First-principles data

Calculations on the reaction AlH3(N(CH3)3)* → AlH2(N(CH3)3)* + H* on Al/Ni-terminated NiAl(110) precovered with 3.0 (EtCp) per nm² (1.64 nm² cell) with rev-vdW-DF2 yield a d(Al–H) at the transition state for the bond being cleaved of 2.67 Å, an imaginary frequency of the transition state (magnitude, rigid slab) of 316 cm⁻¹, a net atomic Bader charges summed over the adsorbate in the transition state of 0.33 e and an E_ZPE(TS) − E_ZPE(IS) of -0.05 eV.